Simulation summary

| Formula | System | Theory | Remark | Average static electronic dipole polarizability [Å3] |
|---|---|---|---|---|
| gaseous AlMe(OiPr) | name: isopropoxo(methyl)aluminium | ωB97M-V without VV10//ωB97X-D3(BJ) | not checked against measurements | 14.4 |
| gaseous YCl | name: yttrium monochloride | ωB97M-V without VV10//ωB97X-D3(BJ) | not checked against measurements | 19.3 |
| gaseous PMe3 | name: trimethylphosphine | ωB97M-V without VV10//ωB97X-D3(BJ) | not checked against measurements | 10.2 |
| gaseous GeF(dmamp) | name: (1-dimethylamino-2-methyl-2-propoxo)fluorogermanium | ωB97M-V without VV10//ωB97X-D3(BJ) | not checked against measurements | 17.2 |
| gaseous WCp2H2 | name: bis(cyclopentadienyl)dihydridotungsten | ωB97M-V without VV10//ωB97X-D3(BJ) | not checked against measurements | 20.7 |
| gaseous SeMe(NHMe) | name: methyl(methylamido)selenium | ωB97M-V without VV10//ωB97X-D3(BJ) | not checked against measurements | 9.61 |
| gaseous SnH(OMe) | name: hydrido(methoxo)tin | ωB97M-V without VV10//ωB97X-D3(BJ) | not checked against measurements | 9.20 |
| gaseous BCl3(py) | name: trichloro(pyridine)boron | ωB97M-V without VV10//ωB97X-D3(BJ) | not checked against measurements | 17.8 |
| gaseous RhCp(C4H6) | name: (butadiene)(cyclopentadienyl)rhodium | ωB97M-V without VV10//ωB97X-D3(BJ) | not checked against measurements | 19.7 |
| gaseous AsO2 | name: arsenic dioxide | ωB97M-V without VV10//ωB97X-D3(BJ) | not checked against measurements | 5.41 |
| gaseous SbH2(NMe2) | name: (dimethylamido)dihydridoantimony | ωB97M-V without VV10//ωB97X-D3(BJ) | not checked against measurements | 11.7 |
| gaseous CoH(CO)2 | name: dicarbonylhydridocobalt | ωB97M-V without VV10//ωB97X-D3(BJ) | not checked against measurements | 9.35 |
| gaseous SnBrI | name: bromoiodotin | ωB97M-V without VV10//ωB97X-D3(BJ) | not checked against measurements | 15.2 |
| gaseous AlH(iBu) | name: hydrido(isobutyl)aluminium | ωB97M-V without VV10//ωB97X-D3(BJ) | not checked against measurements | 13.7 |
| gaseous RhCl2(NH2) | name: amidodichlororhodium | ωB97M-V without VV10//ωB97X-D3(BJ) | not checked against measurements; a ground state's spin is unsure | 11.9 |
| gaseous IrOBr3 | name: tribromooxoiridium | ωB97M-V without VV10//ωB97X-D3(BJ) | not checked against measurements | 16.3 |
| gaseous CuCl(NMe3) | name: chloro(trimethylamine)copper | ωB97M-V without VV10//ωB97X-D3(BJ) | not checked against measurements | 12.8 |
| gaseous Zr(OMe)3(SMe) | name: (methanethiolato)trimethoxozirconium | ωB97M-V without VV10//ωB97X-D3(BJ) | not checked against measurements | 19.5 |
| gaseous Ni(C2Me2)(CO)2 | name: (2-butyne)dicarbonylnickel | ωB97M-V without VV10//ωB97X-D3(BJ) | not checked against measurements | 15.8 |
| gaseous ZrCl2Br | name: bromodichlorozirconium | ωB97M-V without VV10//ωB97X-D3(BJ) | not checked against measurements | 13.8 |
| gaseous InBr2I | name: dibromoiodoindium | ωB97M-V without VV10//ωB97X-D3(BJ) | not checked against measurements | 17.3 |
| gaseous AlMe(OMe)2 | name: dimethoxo(methyl)aluminium | ωB97M-V without VV10//ωB97X-D3(BJ) | not checked against measurements | 10.5 |
| gaseous BH2(NEtMe) | name: (ethylmethylamino)borane | ωB97M-V without VV10//ωB97X-D3(BJ) | not checked against measurements | 9.48 |
| gaseous BiPh2 | name: diphenylbismuth | ωB97M-V without VV10//ωB97X-D3(BJ) | not checked against measurements | 28.8 |